According to r2SCAN, a Ga atom (neighbours O at 1.82, 1.82, 1.87 and 1.89 Å; nearest metal Ga at 2.93 Å; 2.61 Å from the defect) at interstitial H (charge +1; as a hydroxyl; nearest metals Ga at 2.4 Å, Zn at 2.6 Å, Ga at 2.6 Å, Ga at 3.1 Å and Zn at 3.1 Å) in InGaZnO4 in the amorphous phase (remark: such values missed their lab check; a learned potential made the glass) has a nuclear quadrupole coupling constant C_Q of ⁷¹Ga of -23.1 MHz and an electric field gradient asymmetry parameter of 0.68.
At the HSE06+D3(BJ)//r2SCAN+rVV10 level, Mo/m-HfO2(-111) (single adatom, clean surface) (unreacted with the surface) (remark: the same calculation in r2SCAN+rVV10 missed its lab check; rests on an intact structure that is metastable against reacting with the surface) shows an energy released on adsorbing a free atom from vacuum (positive if exothermic) of 1.30 eV.
According to r2SCAN, a platinum substitutional in cubic diamond (carbon) (charge -1, 3 unpaired electrons) has a Pt self-force constant (same in all directions) of 44.5 eV/Å².
According to scalar-relativistic LDA, a two-atom system of uncharged Si and Tl in free space (lowest electronic state found, head-on collision, by centre-of-mass energy) (remark: not checked against measurements) has a distance of closest approach at 300 eV of 0.828 angstrom, a distance of closest approach at 1000 eV of 0.586 angstrom and a distance of closest approach at 3000 eV of 0.4084 angstrom.
At the RPBE//rev-vdW-DF2 level, a (001) slab of copper dialuminide (CuAl2) in I4/mcm (outer planes as cut: Al4/Cu2/Al4/Cu2 at depths of 0.0/1.2/2.4/3.7 Å, axes: 6.0 × 6.0 × 4.9 Å) (remark: not checked against measurements) shows an electron work function of 3.8 eV.
According to r2SCAN with spin–orbit coupling + Boltzmann transport with a constant mean free path, Ag3BO3 in R32 (r2SCAN structure) (remark: the same calculation in r2SCAN missed its lab check; the lattice has imaginary phonons at 295 K in one or more functionals; a component's sign depends on the scattering that is assumed) has a low-field Hall coefficient R_0 for H ∥ a at T = 295 K of 13.0 ×10⁻¹⁰ m³/C, a low-field ordinary Hall coeff. (295 K, B ∥ c, n-type negative) of -74.9 ×10⁻¹⁰ m³/C and a direction-averaged ordinary low-field Hall coefficient R_H at 295 K (negative for electrons) of -16.3 ×10⁻¹⁰ m³/C.
According to r2SCAN+rVV10, antipolar orthorhombic (Pbca) HfO2 with Mg on 6.25% of the cation sites and compensating vacancies on 3.12% of the O sites (stress-free, one quasi-random Hf30Mg2O62 cell) has an ECN(Mg) of 5.4, an average bond length of Mg of 2.103 angstrom, an ECN(Hf) of 6.6, an average bond length of Hf of 2.124 angstrom, an ECN(O) of 3.4 and an average bond length of O of 2.122 angstrom.
At the transition-state theory on r2SCAN+rVV10 level, the reaction WF6 → WF5* + F* (with further changes of bonds) on disordered RuO2 layer on Ru(0001), with 3.8 OH per nm² (a model of ruthenium's native oxide) (1.57 nm² cell, gas at 10 Pa) (remark: this method missed its lab check on sticking probabilities; includes a rearrangement of the surface; one patch of a glass that a learned potential made) shows an Arrhenius activation energy for reaction from the adsorbed state (250 °C) of 0.70 eV, a log10 of the pre-exponential factor for the reaction from the adsorbed state in s⁻¹ at 250 °C of 13.3, a log10 of the rate constant from the adsorbed state in s⁻¹ at 250 °C of 6.6 and a log10 of the forward rate per site in s⁻¹ at 250 °C, ignoring the reverse reaction of 4.1.